DFT results

r2SCAN gives a (0001) slab of hexagonal close-packed yttrium (remark: on (0001)) a barrier to splitting gaseous N2 in r2SCAN of 0.00 eV and an energy of N2's fragments side by side in r2SCAN of -6.38 eV.